Relaxed structures from a DFT study of Ga on Si's site next to Sc on Si's site in SiC (P63mc)

They can include metastable forms and reference structures, such as a clean host or a free molecule. Learned potentials proposed many of the starting structures, and made any amorphous part.

A periodic cell (C200GaScSi198, charge -2), relaxed in r2SCAN:
400
Lattice="15.3893 0 0 -7.6947 13.3275 0 0 0 20.1545" pbc="T T T"
Si 3.077 0.001 0.002
Si 6.155 0.001 0.002
Si 9.234 0.001 0.002
Si 4.617 2.667 0
Si 7.694 2.667 0
Si 13.85 2.663 0.032
Si 3.079 5.331 0
Si 6.155 5.331 0.001
Si 9.232 5.331 0
Si -1.539 7.994 0.004
Si 1.54 7.994 0
Si 4.617 7.995 0
Si 7.694 7.995 0
Si 10.77 7.994 0
Si -3.079 10.661 0.002
Si 0 10.661 0.002
Si 6.155 10.659 0
C 3.08 0 1.886
C 6.155 0 1.887
C 9.23 0 1.886
C 1.555 2.67 1.868
C 4.62 2.666 1.885
C 7.691 2.666 1.885
C 10.756 2.67 1.868
C 13.85 2.661 1.936
C 0.012 5.338 1.87
C 3.08 5.331 1.887
C 6.155 5.331 1.888
C 9.231 5.331 1.887
C 12.299 5.338 1.87
C -1.539 7.994 1.89
C 1.541 7.996 1.884
C 4.617 7.994 1.887
C 7.694 7.994 1.887
C 10.77 7.996 1.884
C -3.078 10.66 1.887
C 0 10.66 1.887
C 3.076 10.653 1.879
C 6.155 10.657 1.885
C 9.235 10.653 1.879
C 4.612 13.308 1.867
C 7.698 13.308 1.867
Si 0.043 1.748 2.521
Si 12.267 1.748 2.521
Si 3.082 1.779 2.525
Si 6.155 1.778 2.522
Si 9.229 1.779 2.525
Si 1.537 4.439 2.518
Si 4.617 4.442 2.521
Si 7.694 4.442 2.521
Si 10.774 4.439 2.518
Si -1.539 4.485 2.522
Si -3.083 7.108 2.525
Si 0.005 7.108 2.525
Si 3.078 7.107 2.521
Si 6.155 7.107 2.521
Si 9.233 7.107 2.521
Si -4.618 9.77 2.52
Si -1.539 9.771 2.522
Si 1.54 9.77 2.52
Si 4.616 9.772 2.52
Si 7.694 9.772 2.52
Si -6.151 12.428 2.518
Si -3.078 12.438 2.521
Si 0 12.438 2.521
Si 3.073 12.428 2.518
Si 6.155 12.439 2.519
C 0.215 1.649 4.333
C 12.096 1.649 4.333
C -1.539 4.673 4.338
C 3.124 1.777 4.417
C 6.155 1.776 4.415
C 9.187 1.777 4.417
C 1.538 4.441 4.412
C 4.62 4.444 4.416
C 7.691 4.444 4.416
C 10.773 4.441 4.412
C -3.101 7.143 4.416
C 0.022 7.143 4.416
C 3.08 7.108 4.416
C 6.155 7.108 4.415
C 9.23 7.108 4.416
C -4.613 9.769 4.412
C -1.539 9.776 4.414
C 1.535 9.769 4.412
C 4.616 9.769 4.414
C 7.695 9.769 4.414
C -6.12 12.389 4.398
C -3.071 12.435 4.412
C -0.008 12.435 4.412
C 3.042 12.389 4.398
C 6.155 12.439 4.409
Si 6.155 -0.001 5.037
Si 1.568 2.644 5.033
Si 10.743 2.644 5.033
Sc 13.85 2.647 4.968
Si 4.631 2.665 5.042
Si 7.68 2.665 5.042
Si 3.074 5.328 5.039
Si 6.155 5.333 5.039
Si 9.237 5.328 5.039
Si -3.077 5.364 5.035
Si -0.001 5.364 5.035
Si -4.623 8.007 5.041
Si -1.539 7.999 5.035
Si 1.544 8.007 5.041
Si 4.617 7.997 5.039
Si 7.693 7.997 5.039
Si -6.145 10.647 5.039
Si 3.066 10.647 5.039
Si -3.078 10.66 5.036
Si -0.001 10.66 5.036
Si 6.155 10.669 5.039
Si -7.646 13.295 5.03
Si -4.61 13.321 5.034
Si 1.532 13.321 5.034
Si 4.567 13.295 5.03
C 3.097 0 6.926
C 6.155 0.001 6.928
C 9.213 0 6.926
C 1.541 2.668 6.93
C 4.621 2.669 6.932
C 7.689 2.669 6.932
C 10.77 2.668 6.93
C 3.079 5.333 6.93
C 6.155 5.333 6.93
C 9.232 5.333 6.93
C -3.092 5.358 6.931
C 0.014 5.358 6.931
C -1.539 8.001 6.928
C 1.543 8.001 6.932
C 4.617 7.996 6.93
C 7.693 7.996 6.93
C 10.767 8.001 6.932
C -6.146 10.643 6.929
C 3.068 10.643 6.929
C -3.076 10.661 6.927
C -0.002 10.661 6.927
C 6.155 10.664 6.928
C -7.602 13.273 6.886
C 4.523 13.273 6.886
C -1.539 2.79 7.062
Si 1.539 0.879 7.545
Si 10.772 0.879 7.545
Si 4.602 11.559 7.546
Si 7.709 11.559 7.546
Si 4.62 0.889 7.555
Si 7.691 0.889 7.555
Ga 13.85 0.891 7.562
Si -0.011 3.573 7.573
Si 3.072 3.55 7.557
Si 6.155 3.556 7.561
Si 9.239 3.55 7.557
Si 12.322 3.573 7.573
Si -1.539 6.219 7.555
Si 1.539 6.227 7.558
Si 4.616 6.22 7.557
Si 7.695 6.22 7.557
Si 10.772 6.227 7.558
Si -3.079 8.885 7.555
Si 0 8.885 7.555
Si 3.076 8.884 7.56
Si 6.155 8.893 7.555
Si 9.235 8.884 7.56
Si -4.617 11.551 7.552
Si -1.539 11.552 7.554
Si 1.539 11.551 7.552
C 1.537 0.89 9.456
C 4.617 0.89 9.455
C 7.694 0.89 9.455
C 10.773 0.89 9.456
C 0.02 3.569 9.483
C 3.082 3.557 9.457
C 6.155 3.557 9.458
C 9.229 3.557 9.457
C 12.291 3.569 9.483
C -1.539 6.22 9.459
C 1.543 6.226 9.459
C 4.618 6.222 9.456
C 7.693 6.222 9.456
C 10.768 6.226 9.459
C -3.078 8.887 9.455
C 0 8.887 9.455
C 3.079 8.887 9.458
C 6.155 8.888 9.455
C 9.232 8.887 9.458
C -4.617 11.552 9.453
C -1.539 11.552 9.453
C 1.538 11.552 9.454
C 4.615 11.554 9.453
C 7.696 11.554 9.453
C 13.85 0.884 9.577
Si 3.071 0.004 10.072
Si 6.155 0.002 10.074
Si 9.24 0.004 10.072
Si 12.321 0.008 10.09
Si 15.379 0.008 10.09
Si -1.539 2.665 10.074
Si 1.538 2.668 10.079
Si 4.616 2.667 10.075
Si 7.695 2.667 10.075
Si 10.773 2.668 10.079
Si 0.004 5.332 10.084
Si 3.077 5.332 10.075
Si 6.155 5.333 10.075
Si 9.234 5.332 10.075
Si 12.307 5.332 10.084
Si -4.619 7.999 10.076
Si -1.539 7.995 10.075
Si 1.541 7.999 10.076
Si 4.618 8 10.074
Si 7.693 8 10.074
Si -6.161 10.669 10.073
Si -3.08 10.664 10.073
Si 0.001 10.664 10.073
Si 3.082 10.669 10.073
Si 6.155 10.672 10.068
C 3.079 0 11.969
C 6.155 0.001 11.967
C 9.231 0 11.969
C -1.539 2.679 11.983
C 1.542 2.665 11.975
C 4.617 2.666 11.968
C 7.694 2.666 11.968
C 10.769 2.665 11.975
C -3.078 5.339 11.977
C 0 5.339 11.977
C 3.078 5.332 11.968
C 6.155 5.333 11.967
C 9.233 5.332 11.968
C -4.617 7.999 11.969
C -1.539 8 11.969
C 1.538 7.999 11.969
C 4.617 7.998 11.967
C 7.694 7.998 11.967
C -6.154 10.664 11.968
C -3.078 10.664 11.966
C -0.001 10.664 11.966
C 3.076 10.664 11.968
C 6.155 10.665 11.966
C -7.683 13.323 11.989
C 4.605 13.323 11.989
Si -0.003 1.779 12.599
Si 3.077 1.777 12.598
Si 6.155 1.778 12.595
Si 9.234 1.777 12.598
Si 12.314 1.779 12.599
Si -1.539 4.446 12.604
Si 1.537 4.442 12.597
Si 4.616 4.443 12.595
Si 7.695 4.443 12.595
Si 10.774 4.442 12.597
Si -3.078 7.111 12.599
Si 0 7.111 12.599
Si 3.077 7.11 12.595
Si 6.155 7.11 12.594
Si 9.234 7.11 12.595
Si -4.618 9.776 12.595
Si -1.539 9.775 12.595
Si 1.539 9.776 12.595
Si 4.617 9.778 12.593
Si 7.694 9.778 12.593
Si -6.154 12.44 12.604
Si -3.079 12.441 12.595
Si 0 12.441 12.595
Si 3.075 12.44 12.604
Si 6.155 12.444 12.599
C 0 1.778 14.499
C 3.079 1.776 14.496
C 6.155 1.777 14.492
C 9.232 1.776 14.496
C 12.311 1.778 14.499
C -1.539 4.447 14.502
C 1.539 4.444 14.495
C 4.617 4.443 14.492
C 7.694 4.443 14.492
C 10.772 4.444 14.495
C -3.078 7.111 14.497
C 0 7.111 14.497
C 3.077 7.109 14.492
C 6.155 7.109 14.492
C 9.233 7.109 14.492
C -4.616 9.774 14.492
C -1.539 9.775 14.493
C 1.538 9.774 14.492
C 4.616 9.775 14.492
C 7.695 9.775 14.492
C -6.152 12.438 14.501
C -3.077 12.439 14.493
C -0.001 12.439 14.493
C 3.073 12.438 14.501
C 6.155 12.439 14.498
Si 0 0.001 15.117
Si 3.079 0 15.118
Si 6.155 0 15.115
Si 9.232 0 15.118
Si 12.311 0.001 15.117
Si -1.539 2.667 15.118
Si 1.538 2.666 15.117
Si 4.617 2.665 15.115
Si 7.694 2.665 15.115
Si 10.773 2.666 15.117
Si -3.078 5.332 15.119
Si 0 5.332 15.119
Si 3.077 5.332 15.114
Si 6.155 5.331 15.114
Si 9.233 5.332 15.114
Si -4.617 7.998 15.115
Si -1.539 7.998 15.117
Si 1.538 7.998 15.115
Si 4.616 7.998 15.113
Si 7.695 7.998 15.113
Si -6.155 10.662 15.116
Si -3.078 10.663 15.115
Si -0.001 10.663 15.115
Si 3.076 10.662 15.116
Si 6.155 10.663 15.114
C -0.001 0 17.007
C 3.079 0 17.006
C 6.155 0 17.004
C 9.232 0 17.006
C 12.311 0 17.007
C -1.539 2.666 17.007
C 1.539 2.666 17.007
C 4.618 2.666 17.003
C 7.693 2.666 17.003
C 10.772 2.666 17.007
C -3.079 5.331 17.008
C 0.001 5.331 17.008
C 3.079 5.332 17.001
C 6.155 5.331 17.003
C 9.232 5.332 17.001
C -4.617 7.997 17.003
C -1.539 7.997 17.005
C 1.539 7.997 17.003
C 4.617 7.996 17.002
C 7.694 7.996 17.002
C -6.155 10.66 17.004
C -3.078 10.662 17.005
C -0.001 10.662 17.005
C 3.077 10.66 17.004
C 6.155 10.66 17.001
Si 1.539 0.888 17.637
Si 4.617 0.889 17.636
Si 7.694 0.889 17.636
Si 10.772 0.888 17.637
Si 13.85 0.89 17.641
Si -0.002 3.552 17.642
Si 3.079 3.555 17.634
Si 6.155 3.554 17.635
Si 9.232 3.555 17.634
Si 12.313 3.552 17.642
Si -1.539 6.22 17.637
Si 1.54 6.22 17.634
Si 4.617 6.22 17.634
Si 7.694 6.22 17.635
Si 10.77 6.22 17.634
Si -3.078 8.885 17.637
Si 0 8.885 17.637
Si 3.078 8.884 17.635
Si 6.155 8.884 17.634
Si 9.233 8.884 17.635
Si 4.617 11.548 17.633
Si 7.694 11.548 17.633
Si -4.617 11.55 17.636
Si -1.539 11.551 17.637
Si 1.539 11.55 17.636
C 1.54 0.887 19.527
C 4.617 0.889 19.529
C 7.693 0.889 19.529
C 10.771 0.887 19.527
C 13.85 0.889 19.535
C -0.002 3.552 19.536
C 3.082 3.556 19.523
C 6.155 3.555 19.528
C 9.229 3.556 19.523
C 12.313 3.552 19.536
C -1.539 6.219 19.528
C 1.543 6.22 19.524
C 4.618 6.219 19.528
C 7.693 6.219 19.528
C 10.768 6.22 19.524
C -3.078 8.884 19.53
C 0 8.884 19.53
C 3.078 8.882 19.526
C 6.155 8.882 19.528
C 9.233 8.882 19.526
C -4.617 11.549 19.53
C 1.539 11.549 19.53
C 4.617 11.544 19.522
C 7.694 11.544 19.522
C -1.539 11.55 19.531
Si 1.544 2.667 20.151
Si 10.767 2.667 20.151
Si 0.005 5.332 20.152
Si 12.306 5.332 20.152
Si 3.079 10.658 20.152
Si 9.232 10.658 20.152
Si 4.616 13.32 20.151
Si 7.695 13.32 20.151

A periodic cell (C200GaScSi198), relaxed in HSEsol:
400
Lattice="15.3109 0 0 -7.6554 13.2596 0 0 0 20.0429" pbc="T T T"
Si 0 0 0.001
Si 3.062 -0.001 0.002
Si 6.124 0 0
Si 9.187 0.001 -0.002
Si 12.249 0.001 -0.001
Si -1.531 2.652 -0.001
Si 10.718 2.652 -0.001
Si -3.062 5.304 -0.001
Si 9.187 5.304 -0.002
Si -4.593 7.957 0.001
Si -6.123 10.607 0.002
Si -3.062 10.608 0.001
C 0.001 0 1.879
C 3.064 0 1.881
C 6.124 0 1.88
C 9.188 0.001 1.877
C 12.25 0 1.878
C -1.531 2.652 1.879
C 1.529 2.653 1.873
C 4.595 2.655 1.871
C 7.657 2.653 1.876
C 10.719 2.652 1.878
C -3.061 5.303 1.878
C 0 5.303 1.875
C 3.063 5.304 1.875
C 6.125 5.304 1.876
C 9.188 5.304 1.877
C -4.592 7.958 1.882
C -1.53 7.955 1.876
C 1.533 7.954 1.872
C 4.594 7.955 1.875
C 7.655 7.953 1.872
C -6.123 10.606 1.882
C -3.06 10.607 1.88
C 0.002 10.607 1.876
C 3.064 10.608 1.874
C 6.123 10.609 1.873
Si 0.001 1.768 2.505
Si 3.063 1.774 2.496
Si 6.124 1.771 2.499
Si 9.188 1.769 2.503
Si 12.25 1.768 2.505
Si -1.53 4.42 2.504
Si 1.532 4.42 2.501
Si 4.594 4.421 2.501
Si 7.656 4.421 2.502
Si 10.719 4.42 2.504
Si -3.061 7.071 2.504
Si 0.003 7.07 2.498
Si 3.064 7.071 2.5
Si 6.125 7.071 2.501
Si 9.186 7.072 2.502
Si -4.589 9.726 2.514
Si -1.529 9.722 2.502
Si 1.535 9.721 2.495
Si 4.594 9.723 2.5
Si 7.652 9.72 2.497
Si -6.124 12.375 2.509
Si -3.062 12.372 2.511
Si 0.002 12.376 2.5
Si 3.064 12.375 2.502
Si 6.126 12.375 2.505
C 0.002 1.768 4.39
C 3.064 1.783 4.371
C 6.125 1.776 4.382
C 9.188 1.768 4.389
C 12.25 1.767 4.39
C -1.53 4.419 4.39
C 1.533 4.422 4.384
C 4.595 4.423 4.386
C 7.656 4.421 4.387
C 10.719 4.42 4.39
C -3.06 7.07 4.388
C 0.008 7.067 4.38
C 3.065 7.07 4.385
C 6.123 7.069 4.386
C 9.184 7.07 4.385
C -4.587 9.727 4.406
C -1.522 9.719 4.385
C 1.542 9.718 4.378
C 4.593 9.721 4.383
C 7.644 9.714 4.371
C -6.122 12.375 4.393
C -3.061 12.372 4.402
C 0.003 12.376 4.385
C 3.064 12.375 4.389
C 6.126 12.374 4.39
Si 3.062 0.021 5.003
Si 6.125 0.009 4.991
Si 9.19 0 5.004
Si 12.252 -0.001 5.008
Si -1.529 2.651 5.009
Si 1.533 2.657 5.005
Si 4.593 2.658 5.004
Si 7.657 2.656 5.004
Si 10.719 2.652 5.008
Si -3.061 5.304 5.01
Si 0.003 5.302 5.005
Si 3.063 5.304 5.005
Si 6.125 5.304 5.006
Si 9.187 5.305 5.007
Si -1.521 7.947 4.998
Si 1.536 7.952 5.002
Si 4.594 7.954 5.005
Si 7.652 7.953 5.006
Si 10.714 7.953 5.005
Si -3.045 10.601 5.034
Si 0.015 10.601 4.985
Si 3.068 10.605 5.002
Si 6.123 10.603 5.004
Si 9.169 10.597 5.005
Si -7.652 13.258 5.011
C 3.064 0.119 6.849
C 9.084 10.545 6.849
C 6.131 0.025 6.868
C 9.191 0.001 6.887
C 12.25 -0.001 6.889
C -1.531 2.652 6.889
C 1.523 2.672 6.885
C 4.604 2.672 6.887
C 7.659 2.659 6.884
C 10.719 2.652 6.888
C -3.061 5.302 6.89
C 0.004 5.301 6.884
C 3.064 5.305 6.886
C 6.124 5.303 6.887
C 9.185 5.301 6.886
C -1.506 7.928 6.87
C 7.643 7.936 6.887
C 10.707 7.948 6.876
C 1.538 7.951 6.884
C 4.592 7.952 6.886
C -2.964 10.556 6.934
C 0.048 10.595 6.862
C 3.07 10.603 6.882
C 6.104 10.603 6.884
C -7.653 13.258 6.893
Ga -4.63 11.511 7.45
Si -1.454 11.515 7.44
Si 1.532 0.905 7.503
Si 4.588 0.906 7.499
Si 7.664 0.895 7.504
Si 10.723 0.886 7.513
Si 13.783 0.883 7.514
Si -0.001 3.54 7.513
Si 3.062 3.54 7.511
Si 6.128 3.544 7.512
Si 9.189 3.537 7.512
Si 12.25 3.535 7.515
Si -1.522 6.174 7.515
Si 1.533 6.184 7.512
Si 4.594 6.186 7.513
Si 7.651 6.181 7.514
Si 10.714 6.183 7.517
Si -3.043 8.771 7.5
Si 0.008 8.83 7.503
Si 3.066 8.836 7.511
Si 6.122 8.835 7.512
Si 9.169 8.83 7.505
Si 1.555 11.491 7.505
Si 4.591 11.49 7.511
Si 7.638 11.479 7.505
C -3.064 8.646 9.339
C -1.224 11.658 9.296
C 1.504 0.918 9.397
C 4.59 0.882 9.401
C 7.68 0.91 9.394
C 10.722 0.886 9.4
C 13.774 0.886 9.401
C -0.003 3.535 9.4
C 3.062 3.538 9.401
C 6.123 3.537 9.402
C 9.187 3.531 9.399
C 12.248 3.532 9.401
C -1.514 6.157 9.401
C 1.533 6.183 9.4
C 4.592 6.185 9.4
C 7.65 6.181 9.402
C 10.698 6.156 9.402
C 0.001 8.832 9.395
C 3.063 8.834 9.4
C 6.119 8.834 9.401
C 9.18 8.832 9.402
C 1.572 11.497 9.393
C 4.589 11.493 9.399
C 7.608 11.494 9.397
C -4.897 11.654 9.418
Sc -3.068 10.681 9.786
Si 9.199 0.005 10.023
Si 12.249 0 10.021
Si 15.3 0.003 10.02
Si 6.144 0.071 10.048
Si 1.524 2.673 10.027
Si 4.591 2.663 10.025
Si 7.657 2.673 10.027
Si 10.719 2.653 10.021
Si 13.778 2.652 10.021
Si 0.006 5.294 10.024
Si 3.064 5.304 10.022
Si 6.121 5.305 10.023
Si 9.177 5.293 10.024
Si 12.247 5.299 10.018
Si -1.531 7.922 10.02
Si 1.535 7.946 10.021
Si 4.593 7.949 10.022
Si 7.649 7.946 10.023
Si 10.709 7.924 10.019
Si 0.075 10.58 10.044
Si 3.081 10.595 10.028
Si 6.102 10.597 10.027
Si 3.029 0.078 10.07
Si 9.097 10.579 10.066
C 3.057 0.022 11.932
C 6.125 0.008 11.91
C 9.186 0 11.899
C 12.247 -0.001 11.9
C 15.308 0 11.9
C -1.532 2.652 11.9
C 1.529 2.659 11.906
C 4.591 2.656 11.905
C 7.654 2.655 11.904
C 10.716 2.652 11.9
C 0 5.304 11.903
C 3.061 5.304 11.902
C 6.122 5.303 11.903
C 9.182 5.302 11.903
C 12.247 5.303 11.899
C -1.532 7.954 11.9
C 1.53 7.954 11.901
C 4.591 7.954 11.902
C 7.65 7.953 11.904
C 10.714 7.953 11.9
C 0.004 10.606 11.906
C 3.061 10.604 11.904
C 6.117 10.603 11.906
C 9.165 10.599 11.929
C -3.068 10.622 11.96
Si -0.002 1.77 12.529
Si 3.059 1.783 12.548
Si 6.123 1.777 12.539
Si 9.186 1.77 12.529
Si 12.248 1.768 12.527
Si -1.533 4.421 12.527
Si 1.528 4.424 12.533
Si 4.592 4.424 12.531
Si 7.654 4.423 12.533
Si 10.716 4.421 12.527
Si -3.065 7.073 12.526
Si -0.004 7.073 12.529
Si 3.06 7.071 12.529
Si 6.122 7.07 12.531
Si 9.186 7.072 12.53
Si -4.585 9.729 12.527
Si -1.551 9.73 12.523
Si 1.533 9.719 12.536
Si 4.59 9.72 12.534
Si 7.643 9.715 12.547
Si -6.131 12.376 12.536
Si -3.067 12.37 12.54
Si 0.001 12.377 12.531
Si 3.062 12.375 12.529
Si 6.122 12.374 12.529
C -0.001 1.768 14.414
C 3.06 1.776 14.426
C 6.123 1.772 14.419
C 9.185 1.768 14.413
C 12.247 1.768 14.412
C -1.533 4.42 14.413
C 1.529 4.422 14.417
C 4.592 4.422 14.416
C 7.654 4.421 14.416
C 10.716 4.42 14.413
C -3.064 7.073 14.413
C -0.001 7.072 14.414
C 3.06 7.072 14.414
C 6.122 7.071 14.415
C 9.183 7.071 14.415
C -4.602 9.72 14.42
C -1.526 9.721 14.417
C 1.531 9.723 14.417
C 4.59 9.723 14.417
C 7.647 9.721 14.425
C -6.126 12.376 14.419
C -3.064 12.389 14.427
C -0.002 12.376 14.414
C 3.061 12.375 14.413
C 6.123 12.375 14.414
Si -0.001 0 15.035
Si 3.061 0.004 15.04
Si 6.122 0.003 15.038
Si 9.185 0 15.033
Si 12.248 0.001 15.032
Si -1.533 2.653 15.032
Si 1.527 2.656 15.038
Si 4.592 2.656 15.04
Si 7.656 2.654 15.035
Si 10.717 2.653 15.032
Si -3.064 5.306 15.031
Si -0.003 5.305 15.033
Si 3.06 5.305 15.034
Si 6.123 5.305 15.035
Si 9.186 5.305 15.033
Si -1.532 7.957 15.032
Si 1.529 7.955 15.034
Si 4.591 7.955 15.034
Si 7.653 7.953 15.037
Si 10.715 7.957 15.034
Si -3.064 10.608 15.024
Si -0.003 10.606 15.034
Si 3.061 10.608 15.034
Si 6.121 10.608 15.038
Si 9.184 10.605 15.037
C -0.002 0.001 16.914
C 3.06 0.002 16.917
C 6.125 0.002 16.916
C 9.186 0.001 16.912
C 12.248 0.001 16.911
C -1.533 2.652 16.911
C 1.528 2.653 16.915
C 4.593 2.653 16.916
C 7.656 2.652 16.913
C 10.717 2.652 16.911
C -3.063 5.304 16.911
C -0.002 5.304 16.911
C 3.061 5.304 16.912
C 6.124 5.304 16.912
C 9.187 5.304 16.912
C -4.594 7.955 16.914
C -1.533 7.955 16.912
C 1.53 7.956 16.912
C 4.592 7.956 16.912
C 7.655 7.955 16.915
C -3.063 10.608 16.91
C 0 10.609 16.913
C 3.061 10.609 16.912
C 6.122 10.609 16.915
C 9.184 10.608 16.915
Si 1.529 0.884 17.542
Si 4.592 0.884 17.541
Si 7.655 0.884 17.54
Si 10.717 0.885 17.538
Si 13.779 0.885 17.539
Si -0.003 3.537 17.538
Si 3.061 3.537 17.539
Si 6.125 3.537 17.539
Si 9.187 3.537 17.538
Si 12.248 3.537 17.538
Si -1.533 6.189 17.538
Si 1.53 6.188 17.537
Si 4.593 6.188 17.538
Si 7.656 6.187 17.539
Si 10.717 6.189 17.539
Si -3.063 8.841 17.537
Si -0.002 8.84 17.537
Si 3.061 8.84 17.537
Si 6.124 8.84 17.539
Si 9.187 8.84 17.54
Si -4.593 11.491 17.539
Si -1.533 11.491 17.538
Si 1.53 11.492 17.538
Si 4.592 11.493 17.538
Si 7.655 11.492 17.541
C 1.531 0.884 19.425
C 4.593 0.884 19.425
C 7.656 0.884 19.425
C 10.718 0.885 19.422
C 13.78 0.884 19.423
C -0.002 3.536 19.422
C 3.061 3.536 19.422
C 6.126 3.536 19.422
C 9.188 3.536 19.423
C 12.249 3.536 19.423
C -1.532 6.188 19.422
C 1.531 6.187 19.421
C 4.593 6.188 19.422
C 7.656 6.187 19.422
C 10.718 6.189 19.425
C -3.062 8.841 19.423
C 0 8.84 19.422
C 3.062 8.84 19.421
C 6.124 8.84 19.422
C 9.187 8.84 19.424
C -4.593 11.492 19.425
C -1.532 11.492 19.424
C 1.531 11.493 19.422
C 4.593 11.493 19.421
C 7.656 11.492 19.425
Si 1.529 2.653 20.04
Si 4.594 2.653 20.038
Si 7.657 2.653 20.041
Si -0.001 5.303 20.04
Si 3.062 5.304 20.04
Si 6.125 5.304 20.04
Si -1.532 7.956 20.04
Si 1.531 7.955 20.038
Si 4.593 7.956 20.039
Si 7.655 7.955 20.039
Si 0 10.608 20.04
Si 3.063 10.609 20.039
Si 6.124 10.609 20.039
